First-principles data

Q: What does r²SCAN give for AuTbGe in No. 186?
A: The nearest neighbours (Au–Ge) is 2.62 Å and the nearest neighbours (Tb–Ge) is 2.99 Å.

Task: estimate the r2SCAN+U result for Tl3Co2PaO6 in C2/m.
Answer: nearest neighbours (Co–O) 2.18 Å, nearest neighbours (Pa–O) 2.19 Å and nearest neighbours (Tl–O) 2.82 Å

Task: estimate the r²SCAN result for CrMoWNb in No. 216.
Answer: nearest neighbours (Nb–Cr) 2.70 Å and nearest neighbours (W–Mo) 2.70 Å

Task: estimate the r2SCAN+rVV10 result for Ca4As2Te in No. 227.
Answer: nearest neighbours (Ca–As) 2.92 Å and nearest neighbours (Ca–Te) 3.08 Å

Task: estimate the r2SCAN+U result for RhCoBaO6 in No. 1.
Answer: nearest neighbours (Co–O) 1.81 Å, nearest neighbours (Rh–O) 1.91 Å and nearest neighbours (Ba–O) 2.65 Å

Q: What does r2SCAN+U give for Co3BiRb2F12 in No. 12?
A: The nearest neighbours (Co–F) is 1.89 Å, the nearest neighbours (Bi–F) is 2.28 Å and the nearest neighbours (Rb–F) is 2.94 Å.

Q: What does r²SCAN give for RaHgAs2O7 in P-1?
A: The nearest neighbours (As–O) is 1.65 Å, the nearest neighbours (Hg–O) is 2.15 Å and the nearest neighbours (Ra–O) is 2.80 Å.

Task: estimate the r²SCAN result for Th3Cu2S7 in No. 173.
Answer: nearest neighbours (Cu–S) 2.22 Å and nearest neighbours (Th–S) 2.72 Å

Task: estimate the r²SCAN result for Zn10Cu2Mg in No. 69.
Answer: nearest neighbours (Cu–Zn) 2.48 Å, nearest neighbours (Zn–Zn) 2.52 Å and nearest neighbours (Mg–Zn) 2.99 Å

Task: estimate the r2SCAN+rVV10 result for PbCs2Br2F2 in No. 139.
Answer: nearest neighbours (Pb–F) 2.46 Å, nearest neighbours (Pb–Br) 3.02 Å and nearest neighbours (Cs–F) 3.29 Å

Q: What does r²SCAN give for CeHPo in P-6m2?
A: The nearest neighbours (Ce–H) is 2.45 Å and the nearest neighbours (Ce–Po) is 3.33 Å.

Task: estimate the r²SCAN result for PtCuAsS2 in No. 36.
Answer: nearest neighbours (Cu–S) 2.24 Å, nearest neighbours (As–S) 2.28 Å and nearest neighbours (Pt–S) 2.42 Å

Task: estimate the r2SCAN+rVV10 result for C8H8OS in No. 14.
Answer: nearest neighbours (C–H) 1.08 Å, nearest neighbours (C–O) 1.25 Å, nearest neighbours (C–C) 1.37 Å and nearest neighbours (C–S) 1.74 Å

Task: estimate the r²SCAN result for Y2CuZn2 in C2/m.
Answer: nearest neighbours (Cu–Zn) 2.48 Å, nearest neighbours (Y–Zn) 2.90 Å and nearest neighbours (Y–Cu) 2.92 Å

Task: estimate the r²SCAN result for Nb4Ti3Ba2O18 in No. 14.
Answer: nearest neighbours (Ti–O) 1.82 Å, nearest neighbours (Nb–O) 1.84 Å and nearest neighbours (Ba–O) 2.82 Å

Task: estimate the r²SCAN result for SnZnK2O4 in No. 82.
Answer: nearest neighbours (Sn–O) 1.96 Å, nearest neighbours (Zn–O) 1.97 Å and nearest neighbours (K–O) 2.66 Å

Task: estimate the r2SCAN+rVV10 result for K2AgLaBr6 in P21/c.
Answer: nearest neighbours (Ag–Br) 2.84 Å, nearest neighbours (La–Br) 2.93 Å and nearest neighbours (K–Br) 3.26 Å

Q: What does r2SCAN+U give for USrCsCl6 in No. 163?
A: The nearest neighbours (U–Cl) is 2.78 Å, the nearest neighbours (Sr–Cl) is 2.90 Å and the nearest neighbours (Cs–Cl) is 3.52 Å.

Task: estimate the r2SCAN+U result for VNb4MgO12 in No. 1.
Answer: nearest neighbours (Nb–O) 1.81 Å, nearest neighbours (Mg–O) 2.03 Å and nearest neighbours (V–O) 2.07 Å

Task: estimate the r²SCAN result for Y5La4Ca in No. 12.
Answer: nearest neighbours (La–Y) 3.61 Å, nearest neighbours (La–La) 3.65 Å, nearest neighbours (Y–Y) 3.68 Å and nearest neighbours (Ca–Y) 3.69 Å

Task: estimate the r2SCAN+rVV10 result for SnBaRb2Te4 in No. 121.
Answer: nearest neighbours (Sn–Te) 2.80 Å, nearest neighbours (Ba–Te) 3.41 Å and nearest neighbours (Rb–Te) 3.55 Å

Task: estimate the r²SCAN result for RuCo2Hf3 in No. 123.
Answer: nearest neighbours (Hf–Co) 2.75 Å and nearest neighbours (Hf–Ru) 2.79 Å

Task: estimate the r2SCAN+rVV10 result for K2NpSnSe4 in P2/m.
Answer: nearest neighbours (Np–Se) 2.80 Å, nearest neighbours (Sn–Se) 2.98 Å and nearest neighbours (K–Se) 3.23 Å

Task: estimate the r²SCAN result for Ba3U2P2O5 in I4/mmm.
Answer: nearest neighbours (U–O) 2.16 Å, nearest neighbours (U–P) 2.62 Å, nearest neighbours (Ba–O) 2.97 Å and nearest neighbours (Ba–P) 3.15 Å